Ti2SiN (R-3m, No. 166) / rVV10 / density of states within about 0.2 eV of the Fermi energy: 0.709 states/eV per atom / mean Fermi velocity ⟨vF⟩: 3.860 10⁵ m/s
B2 FeSi / MS-PBEl (remark: doubtful) / density of states within about 0.2 eV of the Fermi energy: 0.120 states/eV per atom
HfNbSnS6 (R3, No. 146) / HSE06+D3(BJ) / density of states within about 0.2 eV of the Fermi energy: 0.170 states/eV per atom
Re3S2SeTe3 (Cm, No. 8), 6 GPa / vdW-DF2 / density of states within about 0.2 eV of the Fermi energy: 0.566 states/eV per atom
WIr7 (Fm-3m, No. 225) / rSCAN / density of states within about 0.2 eV of the Fermi energy: 0.675 states/eV per atom
LuAl2Si2 (P-3m1, No. 164), (0001) plane strained biaxially by +1.6%, remaining dimensions unchanged / PBEsol+D3 / density of states within about 0.2 eV of the Fermi energy: 0.280 states/eV per atom / E(ε) − E(0): 5.364 meV atom⁻¹ / ⟨σ∥⟩ (tension positive): 3.070 GPa
W8Hg (I4/mmm, No. 139), uniaxial ε_[001] = +3.6%, ε⊥ = 0 / DFT (r2SCAN) / density of states within about 0.2 eV of the Fermi energy: 0.718 states/eV per atom / E(ε) − E(0): 28.34 meV atom⁻¹ / stress along the uniaxial loading direction (positive for tension): 14.82 GPa
Hf4InGeN2 (P-6m2, No. 187) / DFT (r2SCAN) / density of states within about 0.2 eV of the Fermi energy: 0.360 states/eV per atom